Simulation summary

With DFT-HSE06, we obtain for an O vacancy with added H and OH near the interface of SiO2 on Si(001) (model 3) (at a depth of 0.4 Å in amorphous SiO2 from interface 1) (remark: one site in one model; a lower structure may be missing; its depth differs with its charge; not checked against measurements) a passivation ΔE referenced to molecular H2 and O2, midgap Fermi level of Si, negative if exothermic of -3.74 eV and a passivation reaction energy (negative if exothermic) from H2O (Fermi level at mid-gap of Si) of -1.13 eV.